Si2 Zr1 (Cmcm), Y dopant on a Si site, most stable of the symmetry-inequivalent sites, chemical-potential limits from the pure elements or the onset of spontaneous vacancies, other compounds neglected | r2SCAN (remark: not checked against measurements) | solution energy of Y under Zr-rich conditions, relative to bulk Y 1.17 eV | solution energy of Y under Si-rich conditions, relative to bulk Y 1.96 eV
amorphous phase of WO3, one Ar atom, site of lowest insertion energy in one supercell, nearest atom of the unperturbed glass 3.2 Å from its center, tightest contact Ar–O 3.26 Å | r²SCAN on r²SCAN+rVV10 geometries (remark: not checked against measurements; a learned potential made the glass; bonds of the glass change; its cells are open ones, with large voids; counted from a lower form of the glass) | binding energy of the dissolved species in the host (free gas as zero, negative if bound) -0.08 eV
added Rh atom in a-TiO2, charge state +2, E_F at midgap, averaged over the lowest-energy site of each cell | r2SCAN (remark: not checked against measurements; a learned potential made the glass) | heat of solution relative to bulk Rh -0.03 eV | solution energy referenced to the isolated Rh atom -5.44 eV
an extra Co atom in amorphous La2Hf2O7, charge 0, mean over cells' lowest sites | DD-PBE0 on r²SCAN geometries (remark: not checked against measurements; a learned potential made the glass; the glass settled further in some cells) | solution energy referenced to the isolated Co atom -1.37 eV
C1 Nb1 (Fm-3m), Re dopant on a Nb site, element-rich limits at μ_i = μ_i(pure element) or where a vacancy formation energy reaches zero, other compounds neglected | r2SCAN (remark: not checked against measurements) | solution energy of Re under Nb-rich conditions, relative to bulk Re 1.46 eV | solution energy of Re under C-rich conditions, relative to bulk Re 1.40 eV
amorphous phase of As2Se3, one H2 molecule, site of lowest insertion energy in one supercell, nearest atom of the unperturbed glass 3 Å from its center, tightest contact H–Se 3.00 Å | PBE0-D3(BJ) on r²SCAN+rVV10 geometries (remark: not checked against measurements; a learned potential made the glass) | binding energy of the dissolved species in the host (free gas as zero, negative if bound) -0.12 eV
Ta4N5 (I4/m), Bi on Ta's site | r2SCAN (remark: not checked against measurements) | defect formation energy of dissolved Bi, chemical potentials fixed by bulk Bi and bulk Ta 7.74 eV
Al1 N1 Ti2 (P63/mmc), B bound to the N vacancy, relative to the defect-free crystal, B adjacent to 6 Ti, B2H6 as B source and H2 as by-product, pure N as reservoir for the removed N | PBEsol on rescaled r²SCAN geometries (remark: not checked against measurements) | energy of solution ΔE_sol (ZPE not included) 3.20 eV | solution energy including r2SCAN zero-point energy 2.89 eV
Ir1 Si1 (Pnma), F in an interstitial position, preferred site, F chemical potential from F2(g) | r²SCAN+rVV10 on rescaled r²SCAN geometries (remark: not checked against measurements) | energy of solution ΔE_sol (ZPE not included) 0.46 eV | solution energy including r2SCAN zero-point energy 0.49 eV
added In atom in a-Ti37Al27C36, relaxed from the largest voids, site-averaged | PBEsol on r²SCAN geometries (remark: not checked against measurements; a learned potential made the glass; an estimate, as the glass settled further at some sites) | heat of solution relative to bulk In 1.11 eV
added Pt atom in a-W50Si20N30, relaxed from the largest voids, site-averaged | r2SCAN (remark: not checked against measurements; a learned potential made the glass) | heat of solution relative to bulk Pt -0.14 eV
amorphous phase of LaAlO3, one H2 molecule, site of lowest insertion energy in one supercell, nearest atom of the unperturbed glass 2.58 Å from its center, tightest contact H–O 2.27 Å | rev-vdW-DF2 on r²SCAN+rVV10 geometries (remark: not checked against measurements; a learned potential made the glass) | binding energy of the dissolved species in the host (free gas as zero, negative if bound) -0.01 eV
added B atom in a-W4N, relaxed from the largest voids, site-averaged | r2SCAN (remark: not checked against measurements; a learned potential made the glass) | heat of solution relative to bulk B -0.01 eV
Ni (Fm-3m), Br trapped at a vacancy, ferromagnetic, Br next to 12 Ni, including the vacancy's formation, Br taken from HBr with release of H2 | RPBE (remark: not checked against measurements) | energy of solution ΔE_sol (ZPE not included) 3.23 eV | dissolution energy including zero-point vibrational energy 3.22 eV
Ru1 Ti1 (Pm-3m), Be dopant on a Ti site, element-rich limits at μ_i = μ_i(pure element) or where a vacancy formation energy reaches zero, other compounds neglected | r2SCAN (remark: not checked against measurements; may not be converged with the cell's size) | solution energy of Be under Ru-rich conditions, relative to bulk Be -0.64 eV | solution energy of Be under Ti-rich conditions, relative to bulk Be 1.06 eV
Si2 V1 (P6222), N bound to the Si vacancy, N uptake from NH3 with H2 evolution, at a site bordered by 1 Si and 3 V, counting the cost of creating the vacancy by moving one Si to its elemental phase | PBEsol on rescaled r²SCAN geometries (remark: not checked against measurements) | energy of solution ΔE_sol (ZPE not included) 3.81 eV | solution energy including r2SCAN zero-point energy 3.39 eV